DFT results

alpha-platinum dioxide (space group P6₃mc), O-site F (F_O), site 2a at 0 0 0.11
functional: r2SCAN+rVV10 with HSE06 band edges
free-to-bound emission linewidth at 300 K (electron capture in charge state +1): 0.35 eV

scandium iodide (ScI₃) (space group R-3), Sc-site Hf (Hf_Sc)
functional: r2SCAN+rVV10 with HSE06 band edges
remark: further charges may be stable
emission linewidth at 300 K for hole capture by the 0 charge state: 0.38 eV

CaAgScS3 (space group P21/m), Fe on Sc's site
functional: r2SCAN with HSE06 band edges
free-to-bound emission linewidth at 300 K (electron capture in charge state 0): 0.36 eV

zircon-type hafnium silicate, Na at an interstitial site (Naᵢ)
functional: r2SCAN with HSE06 band edges
emission linewidth at 300 K for hole capture by the 0 charge state: 0.54 eV

K2NiF4-type dicalcium silicate, Ca-site Fe (Fe_Ca)
functional: r2SCAN with HSE06 band edges
free-to-bound emission linewidth at 300 K (electron capture in charge state +1): 0.71 eV

Ca3Ti2O7 (space group Cmc21), Ni on Ti's site
functional: r2SCAN with HSE06 band edges
free-to-bound emission linewidth at 300 K (electron capture in charge state 0): 0.69 eV

cadmium silicon phosphide (CdSiP₂) (space group I-42d), Si-site As (As_Si)
functional: HSE06
emission linewidth at 300 K for hole capture by the 0 charge state: 0.28 eV

SbO₂F (space group Cc), O-site C (C_O), site 4a at 0.24 0.38 0.26
functional: r2SCAN with HSE06 band edges
remark: further charges may be stable
emission linewidth at 300 K for hole capture by the +2 charge state: 0.62 eV

Ca₂NbN₃ (space group C2/c), N vacancy (V_N), site 8f at 0.14 0.44 0.06
functional: r2SCAN with HSE06 band edges
remark: further charges may be stable
emission linewidth at 300 K for hole capture by the +1 charge state: 0.46 eV

Ga₅As₃Se₃ (space group Pmm2), Se-site N (N_Se), site 2h at 0.5 0.35 0.28
functional: r2SCAN+rVV10 with HSE06 band edges
remark: further charges may be stable
free-to-bound emission linewidth at 300 K (electron capture in charge state 0): 0.38 eV

Ba₂WO₃F₄ (space group Cc), O-on-F antisite defect (O_F), site 4a at 0.19 0.08 0.89
functional: r2SCAN with HSE06 band edges
free-to-bound emission linewidth at 300 K (electron capture in charge state 0): 0.82 eV

LiSr2(CN2)Br3 (space group Fd-3m), Na on Sr's site
functional: r2SCAN with HSE06 band edges
remark: further charges may be stable
free-to-bound emission linewidth at 300 K (electron capture in charge state 0): 0.60 eV